First-principles data

Formula; Symmetry; Case; Functional; Remark; Result
D022 Al3Nb(112) / 4 atomic planes of hcp Ru(0001) / D022 Al3Nb(112) junction; -; layers named in order from the bottom, domain matching 3:13:3 in surface cells, strain within 2.7%, close-packed rows offset in azimuth by 19° then 19° relative to the preceding layer, two leads crystallographically aligned; DFT (r2SCAN); an idealized interface; "interlayer spacing (between the Ru and the upper Al3Nb) 2.25 Å; d_min(Ru–Al) across the Ru/upper Al3Nb interface 2.46 angstrom; d_min(Ru–Nb) across the Ru/upper Al3Nb interface 2.46 angstrom"
gaseous AuF2⁺; -; triplet, cation of: gold difluoride; ωB97M-V//ωB97X-D3(BJ); the singlet is spin-contaminated, so the true gap is probably about twice this; triplet-to-singlet electronic energy change 0.14 eV
Ca-doped polar orthorhombic HfO2 (Pca2₁) with Ca on 3.12% of cation sites and charge-compensating vacancies on 1.56% of O sites; -; cell and ions relaxed to zero stress, single Hf31CaO63 SQS cell, single-domain state, 1 along the long axis, 3 along P measured from the fluorite phase; DFT (r2SCAN); not checked against measurements; "stress-form piezoelectric constant (e33) -1.17 C m⁻²; stress-form piezoelectric constant (e31) -1.62 C m⁻²; stress-form piezoelectric constant (e32) -1.44 C m⁻²; stress-form piezoelectric constant (e15) -0.26 C m⁻²; stress-form piezoelectric constant (e24) 0.57 C m⁻²"
bare C54-TiSi2(001); -; bis(tert-butylimido)bis(dimethylamido)molybdenum adsorbed, 1.57 nm² cell, gas at 10 Pa; transition-state theory on rev-vdW-DF2//r2SCAN+rVV10; "not checked against measurements; includes a rearrangement of the surface; the adsorbed molecule has a nearly broken bond; the slab has a lower form"; log10(θ) at adsorption-desorption equilibrium for the intact molecule, 250 °C, reactions ignored 0.0
tetragonal niobium phosphide; I41md, tetragonal; freestanding nanowire (growth direction [100], diameter 0.99 nm), modeled as a periodic Nb8P8 cell of 16 atoms; DFT (r2SCAN); "not checked against measurements; magnetic here, unlike the bulk, perhaps spuriously"; "per-atom excess energy E_exc vs. bulk (0 K) 0.918 eV per atom; excess energy normalized by the nominal surface area at 0 K 2.26 J/m²"
the first transition state in the aqueous cleavage of the Si-O bond of Si(OH)2-O in the ring Si(OH)2O(SiH2O) (a cluster model of strained SiO2) by HF with H3O⁺; -; "3 further explicit waters, etchant at 1 mol/L, its parts already together, associative path; at this point: Si-F forms and 2 H transfers"; B3LYP-D4/C-PCM; -; "interatomic distance r(Si-O) for the bond to the departing group 1.692 angstrom; imag. freq. (abs. value) 120 cm⁻¹; interatomic distance r(Si-F) for the developing bond 2.378 angstrom; angle between the forming bond and the leaving-group bond 171 degrees"
clean TiN(100) with adsorbed W(CO)6; -; non-dissociative adsorption, θ = 0.86 nm⁻²; rev-vdW-DF2; the same calculation in r2SCAN+rVV10 missed its lab check; adsorption energy E_ads (negative = exothermic) -1.14 eV
pair of neutral B and Kr atoms in vacuum; -; lowest-lying state found, rV(r)/(Z_1Z_2) in atomic units; scalar-relativistic r2SCAN; not checked against measurements; "φ(r = 0.4 Å) 0.122; φ(r = 0.45 Å) 0.0992; φ(r = 0.5 Å) 0.0819; φ(r = 0.6 Å) 0.0579; φ(r = 0.7 Å) 0.0429; φ(r = 0.8 Å) 0.0322"
lone Ni ad-atom on Ag(111); -; -; RPBE; the same calculation in r2SCAN+rVV10 missed its lab check on barriers; activation energy for adatom hopping along the easiest direction 0.053 eV
hexagonal vanadium disilicide; P6222, hexagonal; O in an interstitial position; DFT (r2SCAN); not checked against measurements; "E_f − E_f,min for O sites, V-rich limit bounded by zero native defect formation energy 0.51 eV; E_f − E_f,min for O sites, Si-rich limit bounded by zero native defect formation energy 1.81 eV; formation energy above that of the most favorable O site, for chemical potentials at the middle of their allowed range 0.05 eV"
gas-phase dissociative ionization e⁻ + AlF3(NHMe2) → AlF3⁺ + HNMe2 + 2 e⁻; -; -; ωB97M-V//ωB97X-D3(BJ); "not checked against measurements; unsure, as CCSD(T) disagrees"; thermodynamic threshold energy at 0 K 16.08 eV
an O vacancy near the interface of amorphous HfO2 on amorphous Al2O3; -; 1.7 Å into the amorphous HfO2 from interface 2, at a site bonded to 1 Al + 2 Hf; DFT (r2SCAN); "one site in one model; includes a wider rearrangement of the stack; the carrier is trapped on other atoms nearby; not converged with the cell's size; the same calculation in HSE06 missed its lab check"; effective electron correlation energy, U_eff, of the defect in charge state 0 -0.16 eV
acac(ads) + N2H4(ads) → Hacac(ads) + NH2NH(ads) on Mo(111); -; Hacac: acetylacetone (enol), acac: acetylacetonate; rev-vdW-DF2; -; "breaking N-H bond distance at the TS 1.48 angstrom; transition-state O–H distance for the bond being formed 1.11 angstrom; absolute value of the transition-state imaginary frequency, frozen slab 354 cm⁻¹; Q_ads^TS (Bader, net) -1.73 e; ZPE correction to E_a,fwd -0.13 eV"
amorphous InGaZnO4 with a low mass density of 4.75 g cm⁻³; -; "O vacancy (charge +1; the missing O was bonded to 2 In and 1 Zn; nearest metals In at 2.0 Å, In at 2.5 Å, Zn at 2.7 Å, Ga at 3.3 Å and In at 3.6 Å)"; HSE06 on r2SCAN geometries; "not checked against measurements; a learned potential made the glass; this form is never the stable one in HSE06"; "root-mean-square width of the entire electron spin resonance spectrum arising from indium, gallium and hydrogen hyperfine interactions 499.2 mT; standard deviation of the full EPR spectrum due to In, Ga and H hyperfine splittings excluding the largest-contributing nucleus 3.3 mT; PR_spin (fraction of cell, ≈170 atoms) 0.029"
H-transfer step from adsorbed CHCOH to the Cu(111) surface, CHCOH* → CCOH* + H*; -; -; r2SCAN+rVV10//rev-vdW-DF2; the same calculation in rev-vdW-DF2 missed its lab check; "E_TS − E_IS, with the adsorbed reactant as initial state 1.82 eV; E_a,app (from the gas-phase reactant) -0.59 eV"
gaseous Ru(NH2)2; -; name: diamidoruthenium; r2SCAN-D4//ωB97X-D3(BJ); a ground state's spin is unsure; electronic energy of the quintet relative to the triplet 0.13 eV
α-molybdenum ditelluride; -; P incorporated on the Mo sublattice; r2SCAN+rVV10; this charge state isn't settled; "minimum P–Te interatomic distance in charge state +1 2.62 angstrom; P dopant offset from the lattice site at q = +1 1.09 angstrom"
diamond (carbon); -; C-vacancy-assisted migration of C-site B, path: the lowest for long-range travel, charge -1; DFT (r2SCAN); this method missed its lab check; "E_m(ΔV/V_0 = -1.5%, hydrostatic strain) 4.288 eV; E_m(ΔV/V_0 = +1.5%, hydrostatic strain) 4.323 eV; E_m at -2% biaxial (001) in-plane strain, most favourable orientation 4.179 eV; E_m at +2% biaxial (001) in-plane strain, most favourable orientation 4.326 eV; minimum hopping barrier among orientations at ε = -1% under uniaxial stress σ ∥ [110] 4.161 eV; minimum hopping barrier among orientations at ε = +1% under uniaxial stress σ ∥ [110] 4.214 eV"
hexagonal YRh3; P63/mmc, hexagonal; r²SCAN geometry; r2SCAN + Boltzmann transport with a constant relaxation time; this method missed its lab check on Hall coefficients for a constant mean free path; "ordinary Hall coefficient for B ∥ a and ω_cτ ≪ 1 at 295 K (R_H < 0 for electrons) -1.35 ×10⁻¹⁰ m³/C; 295 K low-field ordinary Hall coefficient (B along c, electrons negative, holes positive) 2.26 ×10⁻¹⁰ m³/C; 295 K ordinary Hall coeff. (low field, avg. over directions, − for electrons, + for holes) -0.147 ×10⁻¹⁰ m³/C"
SiO2(101) surface (α-cristobalite) bearing 4.9 OH/nm² as single silanols; -; "reaction O-SiMe3* + ZrCp(NMe2)3 → O-Zr(C5H5)(NMe2)2* + SiMe3(NMe2) (inhibitor's displacement; following O-H* + SiMe3(NMe2) → O-SiMe3* + HNMe2; the grafted Si is bonded to one O of the surface), periodic surface cell, 1.63 nm²"; r2SCAN+rVV10; "not checked against measurements; a lower path may exist"; "ΔE‡ (from the adsorbed state) 2.19 eV; transition-state energy relative to the separated reactants 0.99 eV; backward barrier from the adsorbed products 0.79 eV"
pair of neutral F and Os atoms in vacuum; -; head-on impact, CM-frame energies, lowest electronic state obtained; scalar-relativistic CCSD(T); "not checked against measurements; lacks spin-orbit coupling, which matters here"; "minimum internuclear distance at a collision energy of 1 eV 1.436 angstrom; minimum internuclear distance at a collision energy of 3 eV 1.389 angstrom; minimum internuclear distance at a collision energy of 10 eV 1.276 angstrom; minimum internuclear distance at a collision energy of 30 eV 1.115 angstrom; minimum internuclear distance at a collision energy of 100 eV 0.896 angstrom"
β-silicon nitride; P63/m, hexagonal; Zn incorporated on the Si sublattice, charge -1, spin 1/2, about Cs symmetry, nucleus: Si with 4 N at 1.72 to 1.74 Å, 1.74 Å from the atom with the most spin, mean of 2 alike; hybrid DFT (HSE06); -; "Voronoi atomic spin population ρ 0.005 electrons; spin-up minus spin-down s occupation in the atom's PAW sphere -0.003 electrons; N_p↑ − N_p↓ in the atom's PAW sphere -0.006 electrons; d-orbital spin population in the atom's PAW sphere 0.007 electrons"
pair of neutral Cu and Pt atoms in vacuum; -; ΔE = E_pair − ΣE_atom, lowest electronic state identified; scalar-relativistic r2SCAN; not checked against measurements; "two-body interaction energy at 0.8 Å separation 445.4 eV; two-body interaction energy at 0.9 Å separation 265.7 eV"
pristine RuAl(110); -; "surface Ru atom (bonded to 6 Al and 4 Ru, and to 2 C of the adsorbate; 0.2 Å above the adsorbate-free surface's top heavy atom; one of 2 alike) beside reacted Cr(CO)6 (split into C5CrO5 (on Al and Ru) and CO (on Al and Ru)), at a coverage of 1.00/nm²"; r2SCAN ΔSCF on r2SCAN+rVV10 geometries; "its lab check passed, but had no case like this; its calibration, in a metal, may not carry over; other products may be lower"; Ru 3d5/2 binding energy (referenced to the Fermi level, calibrated to one measured line) 279.17 eV